When tetragonal RbN$_{3}$ (112) grown on orthorhombic FeSe$_{2}$ (101) is calculated with r2SCAN+rVV10, the W$_{sep}$ is 0.448 J/m², the shortest distance across the interface is 1.99 angstrom and the interfacial dipole shift is -2.04 eV.

When P-3m1 Cs2PtC2(11-20) on Pnnm FeP2(010) is calculated with r2SCAN+rVV10, the W$_{sep}$ is 0.682 J/m², the shortest distance across the interface is 2.34 angstrom and the interfacial dipole shift is -2.81 eV.

We ran r2SCAN+rVV10 on rhombohedral Sb (0001) grown on cubic CoGa (110) and found that its W$_{sep}$ is 1.32 J/m², its shortest distance across the interface is 2.44 angstrom and its junction contact potential is -0.784 eV.

When Imma BaAg2(112) on Fm-3m TiN(100) is calculated with r2SCAN+rVV10, the W$_{sep}$ is 0.934 J/m², the shortest distance across the interface is 2.36 angstrom and the junction contact potential is -0.00574 eV.

We ran r2SCAN+rVV10 on orthorhombic Ba$_{3}$P$_{4}$ (110) grown on monoclinic As$_{2}$Se$_{3}$ (010) and found that its W$_{sep}$ is 0.627 J/m², its shortest distance across the interface is 2.36 angstrom and its interfacial dipole shift is -1.78 eV.

We ran r2SCAN+rVV10 on I4/mmm In(101) on P4/nmm PaAs2(001) and found that its W$_{sep}$ is 0.972 J/m², its shortest distance across the interface is 2.86 angstrom and its junction contact potential is -0.620 eV.

When cubic ThSe (100) grown on tetragonal FePt (001) is calculated with r2SCAN+rVV10, the W$_{sep}$ is 3.14 J/m², the shortest distance across the interface is 2.69 angstrom and the junction contact potential is -2.62 eV.

When cubic Lu$_{2}$Ti$_{2}$O$_{7}$ (100) grown on cubic RbI (100) is calculated with r2SCAN+rVV10, the W$_{sep}$ is 0.579 J/m², the shortest distance across the interface is 2.57 angstrom and the interfacial dipole shift is 0.969 eV.

When F-43m GaP(110) on F-43m BP(110) is calculated with r2SCAN+rVV10, the W$_{sep}$ is 1.83 J/m², the shortest distance across the interface is 1.94 angstrom and the interfacial dipole shift is -0.712 eV.

We ran r2SCAN+rVV10 on P63/mmc C(0001) on I4/mcm W2B(211) and found that its W$_{sep}$ is 0.475 J/m², its shortest distance across the interface is 2.34 angstrom and its junction contact potential is -0.613 eV.

When Pnma TaVO5(100) on Fm-3m MnS(100) is calculated with r2SCAN+rVV10, the W$_{sep}$ is 0.320 J/m², the shortest distance across the interface is 2.09 angstrom and the interfacial dipole shift is 0.937 eV.

We ran r2SCAN+rVV10 on cubic Al (110) grown on orthorhombic ScAlN$_{2}$ (110) [wurtzite (10-10)] (remark: this method failed a lab check: work of separation) and found that its W$_{sep}$ is 2.06 J/m².